Computed values

Crystal & System & Theory & Remark & Result \\
\hline
the reaction SiCl3CH3* → CH3* + SiCl3* on Ni/Si-terminated NiSi(010) (axes b < a < c) & - & harmonic transition-state theory on rev-vdW-DF2 & this method missed its lab check on barriers; a lower path, on which other bonds change too, may exist; only an estimate, as no saddle converged & log10 of the forward rate constant in s⁻¹ (200 °C) -4.3; log10 of the forward rate constant in s⁻¹ (300 °C) -1.4; log10 of the forward rate constant in s⁻¹ (400 °C) 0.7; log10 of the backward rate constant in s⁻¹ (300 °C, per site at unit coverages) -8.7; log10 of the reaction probability per collision from the gas (300 °C) -14.0 \\
the reaction C2H5* → CH3CH* + H* on Al-terminated Al3Ti(110) precovered with 10.7 C per nm² & 1.4 nm² cell & harmonic transition-state theory on rev-vdW-DF2 & this method missed its lab check on clean surfaces' barriers; the surface itself rearranges; the layer rearranges into a lower form than its reference; the layer has a lower arrangement that the search missed; the barrier may be too high, as the path starts above the reactants' lowest state; counts from the reactant's rearranged layer; the top may be too high, as its layer is in a higher form than the reactant's; may include a further rebuilding of the surface & log10 of the forward rate constant in s⁻¹ (200 °C) -6.2; log10 of the forward rate constant in s⁻¹ (300 °C) -3.0; log10 of the forward rate constant in s⁻¹ (400 °C) -0.7 \\